compound; space group; case; theory; remark; result
Zn5STe4; I-4; -; DFT-HSE06; -; K0 52 GPa
Sr4N2HCl; R-3m, No. 166; -; PET-MAD-S 1.6 (machine-learned potential); -; lowest zone-centre optic mode frequency (negative when imaginary) 48.95 1/cm
Nb2CrZn; P4/mmm, No. 123; -; DFT-PBEsol; -; K0 184 GPa
NaAuO2; Cmcm; -; DFT-r2SCAN; -; cell volume per atom 14.7 Å^3/atom
CoPd5; P-62m, No. 189; biaxial ε∥ = +2.25%, (10-10) plane; DFT-HSE06; -; calculated energy gap 0.00 eV
Nb4VCrC2N4; Cm, No. 8; under biaxial strain of +3% in the (100) plane, other dimensions fixed; PET-OMAD-S (machine-learned potential); without LO-TO splitting; ω_max(Γ) 603 1/cm
TiPt5P; P4/mmm, No. 123; -; DFT-r2SCAN; -; "lattice constant a 3.933 Å; c lattice constant 6.877 Å; calculated density 16.46 g/cm³; average nearest-neighbour interatomic distance 2.546 Å"
Be4Te3O; P-43m, No. 215; -; r2SCAN+rVV10; -; formation energy -0.67 eV/atom
Ti2Rh4SiGe; Cmmm; +1.5% biaxial strain in the (001) plane; DFT-HSE06; -; "density of electronic states g(E) within roughly 0.2 eV on either side of the Fermi level 0.109 states/eV per atom; strain energy 9.874 meV per atom; mean in-plane normal stress in the tension-positive convention 7.543 GPa"
MgZrIrCo; F-43m; -1.5% biaxial strain in the (110) plane; MACE-MPA-0 (machine-learned potential); -; lowest zone-centre optic mode frequency (negative when imaginary) 163.7 1/cm
SrTeF6; C2/m, No. 12; -; DFT-PBEsol; -; "lowest zone-centre optic mode frequency (negative when imaginary) 16.61 1/cm; ⟨ε∞⟩ 2.142; static refractive index n(0) averaged over directions 1.464"
MgHg2Zn2Se5; I-4m2, No. 119; -; DFT-HSE06; -; lowest zone-centre optic mode frequency (negative when imaginary) 21.45 1/cm
HfZrCu2; P4mm, No. 99; -; DFT-r2SCAN; -; lowest zone-centre optic mode frequency (negative when imaginary) 124.5 1/cm
stannite Cu2HgGeS4; -; biaxial ε∥ = -0.5%, (110) plane; PET-OMAD-S (machine-learned potential); -; "strain energy 0.368 meV per atom; mean in-plane normal stress in the tension-positive convention -0.617 GPa"
Ba2Ti3MnAs4O2; Fmmm, No. 69; -; DFT-r2SCAN; doubtful; formation energy -1.69 eV/atom
Al3As2Sb; I-4m2, No. 119; at 2 gigapascals; HSEsol; -; calculated minimum direct band gap 1.913 eV
BaAs2P; C2/m, No. 12; -; DFT-PBEsol; doubtful: the gap is so narrow that the bands may be inverted; electron effective mass 0.37 m_e
In3BAs4; Pmm2, No. 25; -; HISS; -; cell volume per atom 23.7 Å^3/atom
zincblende SiGe; F-43m, No. 216; -; DFT-PBEsol; -; K0 81 GPa
NaCd2AlS4; I-42m, No. 121; -; DFT-r2SCAN; -; electron effective mass 0.23 m_e
Cs5CuO2Te; P4/mmm, No. 123; at 1.5 gigapascals; r2SCAN+D3(BJ)-ATM; without LO-TO splitting; ω_max(Γ) 639 1/cm
Ni4Au; R-3m, No. 166; at 2 gigapascals; DFT-r2SCAN; -; "density of electronic states g(E) within roughly 0.2 eV on either side of the Fermi level 1.124 states/eV per atom; spin polarization P close to the Fermi level -74.21 %; largest local magnetic moment (spin contribution) 0.847 Bohr magnetons"
Mo5RuPtAl; Pmm2; -; DFT-HSE06; -; formation energy -0.18 eV/atom
Zr4Ta4Si3Ge; Amm2, No. 38; -; DFT-r2SCAN; -; cell volume per atom 18.3 Å^3/atom